HSE06@PBE gives a two-dimensional (2D) nanosheet of Bi1 Sb3 Se3 Te3 (Cm, #8) (2L) (remark: doubtful) an electron affinity of 4.72 eV.

PBEsol predicts that the (11$\bar{2}$0) face of As1 Ga3 P1 Sb1 (P3m1, #156) (t$_{film}$ = 8.1 Å) has an electron affinity of 4.07 eV.

PBE+D3(BJ) predicts that the (11$\bar{2}$0) face of Al1 As2 In2 Sb1 (P3m1, #156) (t$_{film}$ = 8.7 Å) has an electron affinity of 3.92 eV.

r2SCAN gives the (010) surface of GeSi2N4 (P21/m) (7.4 Å film) an electron affinity of 4.78 eV.

PBE predicts that the (1 0 0) face of ordered Cs$_{0.5}$Rb$_{0.5}$O (Imm2, #44) (t$_{film}$ = 6.3 Å) has an electron affinity of 1.31 eV.

r2SCAN+rVV10 gives a two-dimensional (2D) nanosheet of arsenic telluride (As$_2$Te$_3$) (C2/m, #12) (3L) an electron affinity of 4.30 eV.

PBE0@PBE predicts that the (1 0 0) face of ordered Ga$_{0.5}$Al$_{0.5}$As (C2, #5) (t$_{film}$ = 8.1 Å) has an electron affinity of 3.52 eV.

r2SCAN gives the (11-20) surface of LiNbO2 (P63/mmc) (4.3 Å film) an electron affinity of 2.82 eV.

LDA predicts that the (0 0 1) face of Br2 Na4 O1 (I4/mmm, #139) (t$_{film}$ = 14.5 Å) has an electron affinity of 2.34 eV.

HSE06@PBE predicts that a (110) film of MgTe (about 12 Å thick, with S for the outermost Te) has an electron affinity of 3.47 eV.

PBE gives the (11$\bar{2}$0) face of ordered Sn$_{0.5}$Ge$_{0.5}$S$_{0.5}$Se$_{0.5}$ (R3m, #160) (t$_{film}$ = 4.0 Å) an electron affinity of 3.49 eV.

HSE06@PBE gives the (0 0 1) face of Cl1 Na1 O3 (P2$_1$/m, #11) (t$_{film}$ = 12.4 Å) an electron affinity of 1.08 eV.